Calculated properties

Within r²SCAN, TaCu6Al5 in Cmmm is found to have an average DOS within approximately ±0.4 eV of the Fermi level of 0.365 states/eV per atom.